First-principles data

Q: What does LDA give for Ti7Te in #225 (on the lattice of Zr7Te)?
A: The net magnetic moment μ is 0.00 Bohr magnetons per atom.

Task: estimate the LDA result for Ca2FeO3Cl in #129 (+2% biaxial strain in the (001) plane).
Answer: net magnetic moment μ 0.66 Bohr magnetons per atom

Q: What does PBEsol give for GdCdAsO in #129 (-0.8% biaxial strain in the (001) plane)?
A: The net magnetic moment μ is 1.75 Bohr magnetons per atom.

Q: What does LDA give for K2HfRuO6 in #225?
A: The net magnetic moment μ is 0.00 Bohr magnetons per atom.

Task: estimate the rMS-RPBEl result for MnCo2Pt8 in #12 (-3% biaxial strain in the (100) plane).
Answer: net magnetic moment μ 0.86 Bohr magnetons per atom

Task: estimate the HSE06 result for Mn2AlB2 MAB phase in Cmmm (+2% uniaxial strain along [001]).
Answer: net magnetic moment μ 0.20 Bohr magnetons per atom

Task: estimate the BLYP result for Mn6Ga2C in #225.
Answer: net magnetic moment μ 1.26 Bohr magnetons per atom

Task: estimate the EV93 result for Fe3Ir2Pt4Ni3 in #10 (on the lattice of Fe3Co2Pt4Ni3).
Answer: net magnetic moment μ 1.19 Bohr magnetons per atom